{"compound": "the reaction Al(CH3)2Cl2* + ScCl2* → Al(CH3)Cl2* + Sc(CH3)Cl2* on Al/Sc-terminated Al3Sc(111)", "method": "harmonic transition-state theory on optB88-vdW//rev-vdW-DF2", "remark": "the same calculation in rev-vdW-DF2 missed its lab check on barriers; the saddle is only one stage's, and another may be higher; DFT didn't follow the whole path", "lg(kf/s⁻¹) at 200 °C, site-normalised, unit coverages": 3.6, "lg(kf/s⁻¹) at 300 °C, site-normalised, unit coverages": 5.2, "lg(kf/s⁻¹) at 400 °C, site-normalised, unit coverages": 6.4, "base-10 logarithm of the per-site reverse rate constant in s⁻¹ at 300 °C and unit coverages": 2.7}
{"compound": "Σ41 (910)[001] symmetric tilt grain boundary in bcc Nb", "method": "DFT-r2SCAN", "remark": "may depend on the cell's size", "radius of the largest sphere that contains no nucleus [angstrom]": 2.40}